DFT results

formula  symmetry  method  result
Hf2ON2  P1  r²SCAN  elastic stiffness constant C11 371 GPa; elastic stiffness constant C12 152 GPa; elastic stiffness constant C13 147 GPa; elastic stiffness constant C22 375 GPa; elastic stiffness constant C23 155 GPa; elastic stiffness constant C33 370 GPa
RhPt2B  Cm  r²SCAN  unscreened Drude plasma frequency ħω_p 5.37 eV; minimum Drude plasma frequency over polarization directions 4.33 eV; lowest plasmon energy ħω_pl 22.69 eV; Q_LSP (−ε′/ε″) at 633 nm 0.49; solar-weighted absorptance of an optically thick sample 32 %; visible light transmission (VLT) through a 10 nm film 24 %
Ca2PdO3  Immm  r²SCAN  shortest Pd–O bond length 1.96 Å; shortest Ca–O bond length 2.27 Å
KGdTa2O7  P4/mmm  r²SCAN  net spin moment 0.0 μB per atom
Mg6Ni2Rh  Immm  r²SCAN  width of the hyperbolic region 0.00 eV; ⟨ε2^inter⟩ (800–2500 nm) 38
Cs5GeAs3  Pnma  r2SCAN+rVV10  ΔE_hull 0.0 meV per atom; E_coh 2.51 eV per atom; crystal density 4.62 g cm⁻³
CuClF10  P21/c  r2SCAN+rVV10  shortest Cl–F bond length 1.60 Å; shortest Cu–F bond length 1.74 Å
Y2BiSe  R-3m  r2SCAN+rVV10  average Bader volume of Y 16.8 Å³; average Bader volume of Bi 42.0 Å³; average Bader volume of Se 33.4 Å³